According to an optimally tuned hybrid (PBE-based, with a spin-orbit correction), LiNbO3-type ZnSnO₃ (R3c) has a min. direct gap minus E_g (optimally tuned hybrid DFT) of 0.00 eV.